Calculated properties

We ran mBEEF on ScYO<sub>3</sub> (Pmn2<sub>1</sub>, no. 31) (remark: doubtful: it includes the strain energy of another functional's geometry) and found that its ΔH<sub>f</sub> is -3.71 eV atom⁻¹.